DFT (PBEsol) gives LiAgIn2Te4 [I-4] a bulk modulus of 33 GPa.

MACE-MPA-0 (machine-learned potential) predicts that Mg2ZnCu2O5 [Imm2] has a bulk modulus of 115 GPa.

PET-OMAD-S (machine-learned potential) gives YScSi2O7 [C2] a bulk modulus of 145 GPa.

SevenNet-0+D3(BJ) (machine-learned potential) gives Mg4CdZnO6 [C2/m] a bulk modulus of 151 GPa.

MACE-MPA-0 (machine-learned potential) gives Ta2RuNiSn2 [I-42d] a bulk modulus of 184 GPa.

DFT-LDA gives Pb2SnI6 [C2/m] a bulk modulus of 19 GPa.

DFT (PBEsol) gives HfTaNbAu [F-43m] a bulk modulus of 182 GPa.

DFT (PBEsol) predicts that Y2Cu2Sn2Se5S [P1] has a bulk modulus of 43 GPa.